With r2SCAN+U, we obtain for MgNiO3 in Pnma a mean Bader atomic volume of magnesium of 4.5 Å3, a mean Bader atomic volume of nickel of 6.7 Å3 and a mean Bader atomic volume of oxygen of 10.9 Å3. Calculations on GeV(BO3)2 in R-3 with r2SCAN+U yield a conduction-band effective mass of 1.30 m0.